Simulation summary

Compound	Symmetry	System	Method	Remark	Result
Al6P5As	#156	pressurized to 2 GPa	PBE	-	hole mass (harmonic mean over directions) 0.395 m_e
Sr2SO5	C2/m	-	PBEsol	-	mean electron effective mass 0.51 m_e
AgSbS2	R3m	-	r2SCAN	-	hole mass (harmonic mean over directions) 0.284 m_e
ZrNbN2	P-3m1	-	PET-MAD-S 1.6 (machine-learned potential)	-	transverse speed of sound in a polycrystal 3.663 km/s; elastic Debye temperature 540.3 K
BiRuO3	#161	(0001)-plane biaxial strain: -3.6%	r2SCAN	-	volume 12.4 Å³/atom
SnGeSi2O8	#5	(001)-plane biaxial strain: +2.4%	MACE-MPA-0 (machine-learned potential)	-	energy relative to the unstrained cell 2.908 meV/atom; mean in-plane stress, positive in tension 1.157 GPa
Ti3Pd3GeSi2	#189	-	r2SCAN	-	volume 15.1 Å³/atom
Mg3CTe	#221	+1.6% biaxial strain in (001), no Poisson relaxation	PBE0@PBE	-	theoretical smallest direct gap 2.031 eV
InGaTe2	I222	+2% uniaxial strain along [100]	PBE	-	lattice constant a 7.125 Å; lattice constant b 8.324 Å; lattice constant c 8.422 Å; density 5.848 g/cm³; mean distance to the nearest neighbour 2.914 Å; shortest distance from Ga to its first shell of neighbours 2.694 Å
MoS2	-	ultrathin sheet, +2% equibiaxial in-plane strain	GFN1-xTB (tight binding)	-	energy relative to the unstrained cell 8.530 meV/atom; mean in-plane stress, positive in tension 1.897 N/m
Ti2Pt2GeSi	#160	(11-20)-plane biaxial strain: +1%	PBEsol	-	strain normal to the (11-20) plane -0.870 %
Sr2HfSnO6	#123	pressurized to 5 GPa	BLYP	doubtful	hole mass (harmonic mean over directions) 1.379 m_e